Simulation summary

a single Ti adatom at an A step (with a square microfacet) of Os(0001)
functional: r²SCAN+rVV10
distance to the closest Os atom at the foot of the step: 2.50 angstrom
Bader atomic charge at the step foot: 1.33 e
magnitude of the Hirshfeld spin moment at the step's foot: 0.00 μ_B